First-principles data

[transition-state theory on rev-vdW-DF2//r²SCAN+rVV10] amorphous SiO2 with 4.1×10¹⁴ OH/cm², reaction [C2H3O2]* + MoO2Cl2 → Cl* + [C2H3O2]MoO2Cl at a full inhibitor layer of acetic acid (bound by AcOH + OH* → C2H3O2* + H2O; 3.4 per nm²), at a gas pressure of 10 Pa, in a 1.45 nm² simulation cell (remark: not checked against measurements; a higher saddle may lie on the way; an unconfirmed saddle; one patch of a glass that a learned potential made; the slab has a lower form; with estimated vibrations): log10 of the rate constant of the reaction from the adsorbed state in s⁻¹ (400 °C) = 1.7
[transition-state theory on rev-vdW-DF2//r²SCAN+rVV10] amorphous Si3N4 with 4.3 NH2 and 4.3 NH per 100 Å² of surface, reaction Mo(cht)(CO)3 → Mo(cht)(CO)2* + CO (Mo(cht)(CO)3 = tricarbonyl(cycloheptatriene)molybdenum) at a full inhibitor layer of acetylacetone (enol) (bound by Hacac + NH2* → C5H7O2* + NH3; 3.4 per nm²), less one molecule per cell,, at a gas pressure of 10 Pa, in a 1.16 nm² simulation cell (remark: not checked against measurements; from a constrained structure, not a true saddle; its edge-sharing tetrahedra may be unusually reactive; one patch of a glass that a learned potential made; the slab has a lower form; with estimated vibrations): log10 of the rate constant of the reaction from the adsorbed state in s⁻¹ (250 °C) = -17.9